Simulation summary

- isolated Ag adatom on 2 ML of pseudomorphic Ag on Mo(110): transition-state theory on r²SCAN+rVV10 (remark: not checked against measurements; a lower route may have been missed; the added element's arrangement is assumed; the prefactor is assumed, and may be tenfold off) surface exchange rate per path for the adatom at 25 °C 0.014 s⁻¹, surface exchange rate per path for the adatom at 100 °C 10 s⁻¹, surface exchange rate per path for the adatom at 250 °C 17000 s⁻¹, surface exchange rate per path for the adatom at 400 °C 1.1e+06 s⁻¹